Computed values

hybrid DFT (HSE06) gives Ga substituting for B in Sr2Pt6BSb in R-3m (1 in 4) a density of states within about 0.4 eV of the Fermi level of 0.351 states/eV per atom. optB88-vdW predicts that the (11-20) surface plane of Al2AgPtTi2 in P-6m2, no. 187 (6.6 Å thick film) has a density of states within about 0.2 eV of the Fermi level of 1.024 states/eV per atom. EAM (force field) predicts that the (0001) surface plane of Mo3Ta4 in R-3m, no. 166 (19.6 Å thick film) has a surface energy of 2.9 J/m2. PET-OMat-S (machine-learned potential) predicts that the (100) surface plane of Mn2GdSi2 in I4/mmm, no. 139 (3.9 Å thick film) has a surface energy of 2.4 J/m2. DFT (PBEsol) predicts that Hf7NbRh2Zn2 in Cm (close pair) (remark: doubtful) has an interaction energy of the pair (negative for attraction) of -0.109 eV. DFT (r2SCAN) gives Mo2CrWZr2 in C2/m, no. 12 a mean distance from Mo to its 6 nearest neighbours of 2.655 Å and a mean distance from Cr to its 6 nearest neighbours of 2.626 Å. LAK gives TiRu2NiAlSi in I4mm a density of states within about 0.4 eV of the Fermi level of 0.339 states/eV per atom. HSEsol predicts that the (11-20) surface plane of HgScRbBr6 in P312, no. 149 (10.6 Å thick film) (remark: doubtful: it includes the strain energy of another functional's geometry) has a surface energy of 0.1 J/m2. MACE-MPA-0 (machine-learned potential) gives a neutral Y vacancy in Al2Au2Y in I4/mmm, no. 139 (relative to the pure elements, supercell of 25 atoms) a formation energy of 3.5 eV. DFT (r2SCAN) gives Bi replacing Hf in Zr4HfN4 in I4/m, no. 87 (1-in-4 replacement) a density of states within about 0.4 eV of the Fermi level of 0.360 states/eV per atom. hybrid DFT (HSE06) predicts that Te replacing Br (site 3 of 6) in GaRbBr6 in P1, no. 1 (1-in-18 replacement) (remark: doubtful) has a calculated widest gap near the Fermi level of 1.323 eV. PET-OMat-S (machine-learned potential) gives FeNb2 in I4/mcm, no. 140 a shear modulus (Hill average) of 38.79 GPa, a Young's modulus (Hill average) of 108.5 GPa, an elastic constant C11 of 235.9 GPa, an elastic constant C12 of 188.6 GPa, an elastic constant C13 of 145.9 GPa and an elastic constant C33 of 198.4 GPa. WC gives Zn substituting for Fe in FeAl3Si2 in Pbcn (12.5% Zn) a density of states within about 0.4 eV of the Fermi level of 0.258 states/eV per atom. rMS-RPBEl predicts that the (110) surface plane of AlYC in Cmcm, no. 63 (16.2 Å thick film) (remark: doubtful: it includes the strain energy of another functional's geometry) has a surface energy of 2.0 J/m2. GAM gives TiY2CaP4 in P2/m, no. 10 a volume of 21 Å³/atom. DFT (r2SCAN) predicts that Cu3AgZn2Si2S8 in C2 has an energy of mixing from Cu2ZnSiS4 and Ag2ZnSiS4 in the I-4 structure of 19.13 meV/atom.